{"formula": "Ni3Ag3Sn2", "sg": "R-3m", "case": "(11-20) surface, 10.9 Å film", "xc": "r²SCAN", "E_surf [J/m2]": 1.05}
{"formula": "ordered LiBr₀.₅I₀.₅", "sg": "Cm", "case": "(010)-oriented surface, 10.8 Å film", "xc": "PET-OMat-S+D3(BJ) (machine-learned potential)", "E_surf [J/m2]": 0.28}
{"formula": "Al₂As₃B", "sg": "Imm2", "case": "(010)-oriented surface, 11.4 Å film", "xc": "LAK", "remark": "doubtful: it includes the strain energy of another functional's geometry", "E_surf [J/m2]": 1.11}
{"formula": "CaCuGa₂Pt", "sg": "P4/nmm", "case": "(100)-oriented surface, 4.3 Å film", "xc": "SG4", "remark": "doubtful: it includes the strain energy of another functional's geometry", "E_surf [J/m2]": 1.16}
{"formula": "IrNb₅Rh₄", "sg": "P4/mmm", "case": "(110)-oriented surface, 8.0 Å film", "xc": "HSE", "remark": "doubtful: it includes the strain energy of another functional's geometry", "E_surf [J/m2]": 2.75}
{"formula": "LaTe₄Tl₅", "sg": "C2/m", "case": "(100)-oriented surface, 9.9 Å film", "xc": "GGA-PBEsol", "E_surf [J/m2]": 0.13}
{"formula": "PPdSr", "sg": "P2₁3", "case": "(001)-oriented surface, 9.5 Å film", "xc": "GGA-PBEsol", "E_surf [J/m2]": 1.05}
{"formula": "In₂TaTi", "sg": "P4/mmm", "case": "(110)-oriented surface, 4.1 Å film", "xc": "r²SCAN", "E_surf [J/m2]": 1.34}